Computed values

When Pm-3n Nb3Au(100) on Fm-3m ScAs(100) is calculated with r2SCAN+rVV10, the work per unit area to separate the interface into two free surfaces is 2.38 J m-2, the minimum distance across the interface d$_{min}$ is 2.56 Å and the work function difference (Nb$_3$Au minus ScAs) is 0.210 eV.

When the hexagonal YCuO$_2$(10$\bar{1}$0)/tetragonal Ba$_2$HfS$_4$(001) interface is calculated with r2SCAN+rVV10, the work per unit area to separate the interface into two free surfaces is 0.556 J m-2, the minimum distance across the interface d$_{min}$ is 2.66 Å and the interface dipole is 0.530 eV.

We ran r2SCAN+rVV10 on R-3m Sb(0001) on R-3m RbLaS2(0001) (remark: this method failed a lab check: work of separation) and found that its work per unit area to separate the interface into two free surfaces is 0.202 J m-2.

When P-4m2 HgCdTe2(112) [zincblende (110)] on F-43m BeSe(110) is calculated with r2SCAN+rVV10, the work per unit area to separate the interface into two free surfaces is 0.168 J m-2, the minimum distance across the interface d$_{min}$ is 2.59 Å and the interface dipole is -0.356 eV.